Compound & Case & Theory & Remark & Result \\
\hline
bare Si(100), with buckled dimers (p(2×2)) & band of the C-C stretch of CH3 bonded to C (one mode per cell) at the reacting site after the step Hf(NEtMe)4 → Hf(NEtMe)3* + NEtMe*, 1.2 nm² cell & rev-vdW-DF2 & not checked against measurements; the product may have lower forms & out-of-plane IR intensity per cell 1.4 km/mol \\
alpha-cristobalite SiO$_2$ (101) surface carrying 4.9 × 10¹⁴ single silanols/cm² & band of the antisymmetric N-C stretch of CH3 bonded to N (mixed with the rock of CH3 bonded to N; the higher in wavenumber of 2 such; one mode per cell) at the reacting site after the step O-H* + HfCp(NMe2)3 → O-Hf(C5H5)(NMe2)2* + HNMe2, slab model with a cell area of 1.6 nm² & PBEsol & not checked against measurements; the product may have lower forms; rough, from few k-points & total in-plane IR intensity per cell (both components added) 13 km/mol \\
AlN(10$\bar{1}$0) passivated with one NH$_2$ group on every outermost Al and one H atom on every outermost N & band of the antisymmetric N-C stretch of CH3 bonded to N (mixed with the skeletal bend at Hf bonded to five N; 2 modes per cell) at the reacting site after the step N-H* + Hf(NMe2)4 → N-Hf(NMe2)3* + HNMe2, slab model with a cell area of 0.9 nm² & rev-vdW-DF2 & not checked against measurements; the product may have lower forms & out-of-plane IR intensity per cell 17 km/mol \\
chlorinated α-Al2O3(0001), with 5.1 terminal Cl and 5.1 bridging OH per nm² & band of the bend of OH bonded to three Al (the higher in wavenumber of 2 such; 7 modes per cell), slab model with a cell area of 1.4 nm² & r²SCAN+rVV10 & not checked against measurements & out-of-plane IR intensity per cell 140 km/mol \\
OH-terminated 4H-SiC(0001) (one OH per surface Si atom) & band of the rock of CH3 bonded to Si (mixed with the antisymmetric Si-C stretch of CH3 bonded to Si; the 3rd highest in wavenumber of 3 such; 2 modes per cell) at the reacting site after the step O-H* + SiMe3(NMe2) → O-SiMe3* + HNMe2, slab model with a cell area of 1.0 nm² & PBEsol & not checked against measurements; an idealized termination; the product may have lower forms & out-of-plane IR intensity per cell 0.4 km/mol \\
hydroxylated monoclinic HfO2(-111), with 2.3 terminal OH and 2.3 bridging OH per nm² & band of the O-H stretch of hydrogen-bonded OH bonded to two Hf (one mode per cell) at the reacting site after the step OH* + EtSH → SEt* + H2O, 1.3 nm² cell & PBEsol & not checked against measurements; the product may have lower forms; rough, from few k-points & total in-plane IR intensity per cell (both components added) 2300 km/mol \\
bare Ru(0001) & band of the wag of NH2 bonded to two Ru (one mode per cell) at the reacting site after the step NH3 → NH2* + H* (NH3 dissociates at a bond to H), 1.0 nm² cell & PBEsol & not checked against measurements; the product may have lower forms & out-of-plane IR intensity per cell 0.0 km/mol \\
β-Si3N4(0001) with 6.0 OH and 6.0 NH per nm² & band of the N-H stretch of hydrogen-bonded NH bonded to two Si (9 modes per cell), 1.5 nm² cell & PBEsol & not checked against measurements; rough, from few k-points & total in-plane IR intensity per cell (both components added) 6500 km/mol \\
hydroxylated w-ZnO(0001) with a bridging OH density of 5.6 nm⁻² & band of the bend of OH bonded to three Zn (the lower in wavenumber of 2 such; one mode per cell) at the reacting site before the step O-H* + MoO2Cl2 → O-MoO2Cl* + HCl, slab model with a cell area of 1.1 nm² & rev-vdW-DF2 & not checked against measurements; the slab has an unscreened polarization field; less sure, as it couples to atoms that were held & out-of-plane IR intensity per cell 0.0 km/mol \\
germanium (100)-(2×1) surface with one OH group and one hydrogen atom per dimer and the groups lined up on one side of the row & band of the antisymmetric C-H stretch of CH3 bonded to N (the higher in wavenumber of 2 such; 3 modes per cell) at the reacting site after the step O-H* + Hf(NMe2)4 → O-Hf(NMe2)3* + HNMe2, slab model with a cell area of 1.3 nm² & r²SCAN+rVV10 & not checked against measurements; this method's intensities are noisy on Si and Ge, and weak ones by twofold or more; the product may have lower forms & out-of-plane IR intensity per cell 6.0 km/mol \\
H-covered In0.5Ga0.5P(001)-2×2 & band of the bend of PH bonded to Ga, In and P (the lower in wavenumber of 2 such; one mode per cell) at the reacting site before the step PH3(g) + H* → PH2* + H2(g) (at a surface P atom; with one H on each dimer), slab model with a cell area of 1.3 nm² & r²SCAN+rVV10 & not checked against measurements & out-of-plane IR intensity per cell 0.0 km/mol \\